formula  symmetry  case  theory  remark  electron effective mass [m0]
C18H16N2O4  No. 2  P = 3 GPa  r2SCAN+D3(BJ)-ATM  doubtful  2.63